[HISS] W on Ga's site with added H near the interface of amorphous Al2O3 on β-Ga2O3(-201), 0.3 Å into the β-Ga2O3 from interface 1 (remark: one site in one model; shallow levels aren't counted; the passivant doesn't stay bonded at the defect): lowest-formation-energy charge state, E_F at VBM of β-Ga₂O₃ = 4 e, lowest-formation-energy charge state, E_F at CBM of β-Ga₂O₃ = 0.00 e